Calculations on the etch step (*Ge)GeF3 + HF(g) → *GeH + GeF4(g) (HF breaking the last Ge-Ge back bond; once the site has reacted with 2 F2) on Ge(100)-(2×1), with one F on each dimer atom (1.28 nm² cell) with HSE06-D3(BJ)//r2SCAN+rVV10 (remark: not checked against measurements; may include the relief of strain in an etched pit; other bonds change too) yield an energy of reaction from infinitely separated reactants to surface-bound products prior to desorption of -0.10 eV and a desorption energy E_des of the volatile product of 0.41 eV.
Calculations on the reaction ZrF2* + H* → ZrF* + HF* on Si-terminated ZrSi2(021) (axes c < a < b) with r2SCAN+rVV10//rev-vdW-DF2 (remark: this method puts whole depositions too far uphill) yield a reaction energy E_rxn, non-interacting separate adsorbates of 2.00 eV.
With optB88-vdW//rev-vdW-DF2, we obtain for CH₂CHCC* + O* → CHCHCC* + OH* on Rh(100) (remark: not checked against measurements) a reaction energy E_rxn, non-interacting separate adsorbates of -0.08 eV.
Calculations on the reaction N2H4* + Br* → NH2NH* + HBr* on Mo(321) precovered with 6.3 Br per nm² (1.11 nm² cell) with rev-vdW-DF2 (remark: not checked against measurements) yield a reaction energy E_rxn, non-interacting separate adsorbates of 1.20 eV.
With RPBE//r2SCAN+rVV10, we obtain for the etch step *RuF2 + *F → RuF3(g) (the Ru is an adatom, and takes F from the terrace) on RuAl(110) with a terrace F coverage of 1.0 nm⁻² (periodic surface cell, 1.00 nm² in area) (remark: not checked against measurements; its electronic state is in doubt; r2SCAN+rVV10's magnetism here may be an artefact) a ΔE_r for forming the adsorbed products, before they desorb of 0.77 eV and a reaction energy to the most stable adsorbed product state found of -0.06 eV.
With r2SCAN+rVV10//rev-vdW-DF2, we obtain for the reaction HfH(cyclo[CCHCHCHCH])Cp(NH)* → Hf(cyclo[CCHCHCHCH])Cp(NH)* + H* on Hf/N-terminated HfN(100) (remark: this method puts whole depositions too far uphill) a reaction energy E_rxn, non-interacting separate adsorbates of 0.37 eV.
With r2SCAN+rVV10//rev-vdW-DF2, we obtain for splitting of surface-bound Ir(CH₃C(O)CHC(CH₂)O)(C₂H₄)₂ into surface-bound Ir(C₂H₄)₂ and CH₃C(O)CHC(CH₂)O on iridium(100) (remark: this method puts whole depositions too far uphill; a bond is so stretched that an adsorbate may be little more than its pieces) a reaction energy E_rxn, non-interacting separate adsorbates of -1.02 eV.
With ωB97M-V//r2SCAN+rVV10, we obtain for the etch step (*N)2TiF2 + HF(g) + H2O(g) → (*N)TiF3 + *NH + H2O(g) (HF breaking the Ti-N back bond, with H2O as the proton's relay; once the site has reacted with 1 HF; Ti in place of the reacting Si atom; the site also has a dative bond to *NH2) on beta-Si₃N₄ (0001) surface bearing 6.0 NH₂ and 6.0 NH per nm² (periodic surface cell, 1.50 nm² in area) (remark: not checked against measurements; other bonds change too) a minimum ΔE_rxn over the sites sampled (separated reactants → separated products) of -1.62 eV.
Calculations on the reaction NiCl2* → NiCl* + Cl* on Al-terminated NiAl(100) with rev-vdW-DF2 (remark: this method puts whole depositions too far uphill) yield a reaction energy E_rxn, non-interacting separate adsorbates of -0.15 eV.
Calculations on the reaction Al(Me-amd)(CH3)2* → Al(CH3)2* + Me-amd* on Al/Cu-terminated η2-CuAl(001) (axes b < c < a) (Me-amd: N,N'-dimethylacetamidinate) with rev-vdW-DF2 (remark: this method puts whole depositions too far uphill) yield a reaction energy E_rxn, non-interacting separate adsorbates of -0.09 eV.
Calculations on the reaction Hf(cyclo[CCHCHCHCH])(N(CH3)2)3* → Hf(N(CH3)2)3* + cyclo[CCHCHCHCH]* on Si-terminated HfSi(210) (axes b < c < a) with RPBE//rev-vdW-DF2 (remark: this method puts whole depositions too far uphill; an adsorbate's ring lies on the surface, and has nearly left its metal) yield a reaction energy E_rxn, non-interacting separate adsorbates of -0.57 eV.
With r2SCAN+rVV10//rev-vdW-DF2, we obtain for acac dissociation from adsorbed Al(acac)(CH₃) to Al(CH₃)* + acac* on Pt(111) (acac: acetylacetonate) (remark: this method puts whole depositions too far uphill) a reaction energy E_rxn, non-interacting separate adsorbates of 1.21 eV.
Calculations on the reaction Ge-O + CH3OH → Ge-OCH3 + H-O of one molecule with one Ge-O bond in vitreous GeO₂ (attack on Ge bonded to 4 O, cleaving one 1.77 Å bond to O that bridges 2 Ge at 111°, site chosen for low product energy) with rev-vdW-DF2 on r2SCAN+rVV10 geometries (remark: the same calculation in r2SCAN+rVV10 missed its lab check on reaction energies; a learned potential made the glass; other bonds change too; the attacked bond doesn't fully break) yield an E(product) − E(empty glass) − E(free molecule) of -0.82 eV.
Calculations on the etch step *NH2 + *NH → *N + NH3(g) (NH3 forming from NH2 and a neighbouring NH; once the site has reacted with 3 HBr) on bare TiN(100) (1.16 nm² cell) with RPBE//r2SCAN+rVV10 (remark: not checked against measurements; the initial surface may have a lower form; the reference surface relaxed to a lower form) yield a reaction energy including product desorption of -0.57 eV.
Calculations on the reaction Cu(dmap)2* → Cu(CH3N(CH3)CH2CH(CH2)O)(dmap)* + H* on Al-terminated θ-CuAl2(001) (dmap: 1-dimethylamino-2-propoxide) with optB88-vdW//rev-vdW-DF2 (remark: this method puts whole depositions too far uphill; a bond is so stretched that an adsorbate may be little more than its pieces) yield a reaction energy E_rxn, non-interacting separate adsorbates of 0.53 eV.
Calculations on CH₃CH₂OH(a) → CH₃CH₂O(a) + H(a) on Ru(0001) precovered with 1.3 2,3-dimethylbutadiene/nm² (1.59 nm² cell, dmbd: 2,3-dimethylbutadiene) with rev-vdW-DF2 (remark: not checked against measurements) yield a reaction energy E_rxn, non-interacting separate adsorbates of -0.69 eV.